Computed values

Task: estimate the PET-MAD-S 1.6 (machine-learned potential) result for CdPbSSe in P-6m2.
Answer: E_form -0.64 eV atom⁻¹

Q: What does r²SCAN+D3(BJ) give for BiAlScLiO6 in R3, no. 146?
A: The calculated bandgap energy is 1.80 eV.

Task: estimate the MS-B86bl result for AlB3N4 in Cm, no. 8 (+1.6% uniaxial strain along [100]).
Answer: calculated bandgap energy 2.94 eV

Q: What does DFT-PBEsol give for Nb2W in P-1, no. 2 (on the lattice of WMo2)?
A: The lowest optical phonon frequency at Γ (imaginary shown as negative) is 126.9 cm⁻¹.

Q: What does DFT-HSE06 give for Li2NbPO6 in R-3?
A: The calculated Eg (direct) is 4.942 eV.

Task: estimate the DFT-r2SCAN result for B2S3 in Cmc21, no. 36 (+1% uniaxial strain along [100]).
Answer: lattice parameter along the a axis 9.678 Å, unit cell dimension b 5.660 Å, c-axis lattice parameter 5.282 Å, ρ_calc 2.704 g/cm^3, mean nearest-neighbour distance 1.900 Å and smallest first-neighbour distance of boron 1.872 Å
Experiment gives unstrained B2S3 (amorphous, vitreous) a density of 1.55 g/cm³.

Task: estimate the DFT (LDA) result for Al2PAs in P-4m2, no. 115 (-3% biaxial strain in the (110) plane).
Answer: calculated Eg (direct) 1.097 eV

Q: What does DFT-r2SCAN give for Zn2CdMg2O5 in Imm2, no. 44?
A: The lattice parameter along the a axis is 3.289 Å, the unit cell dimension b is 3.293 Å, the c-axis lattice parameter is 23.27 Å, the ρ_calc is 4.900 g/cm^3 and the mean nearest-neighbour distance is 1.995 Å.